HPbSeBr (space group C2/m)
functional: GW (G₀W₀@r2SCAN)
theoretical widest gap near the Fermi level: 2.547 eV
theoretical gap between filled and empty levels: 2.547 eV

layered LiRhO2 (space group R-3m)
functional: GW (G₀W₀@r2SCAN)
theoretical widest gap near the Fermi level: 3.002 eV
theoretical gap between filled and empty levels: 3.002 eV

Ti<sub>2</sub>ZrGeO<sub>8</sub> (space group Cm, monoclinic), neutral O monovacancy (site 3 of 8), 36-atom cell
functional: DFT (LDA)
theoretical widest gap near the Fermi level: 1.663 eV
theoretical gap between filled and empty levels: 1.663 eV

Sr2Zn2Sb2O (space group P63/mmc), neutral Li interstitial, 42-atom cell
functional: DFT-HSE06
theoretical widest gap near the Fermi level: 1.092 eV
theoretical gap between filled and empty levels: 0.000 eV